First-principles data

formula	symmetry	case	functional	remark	ΔE relative to the R32 ordered structure (100% unlike pairs) [meV/atom]
Al2GaYO6	R32, no. 155	R32-ordered, unlike-pair fraction 0%	LDA	doubtful: it includes the strain energy of another functional's geometry	-62.60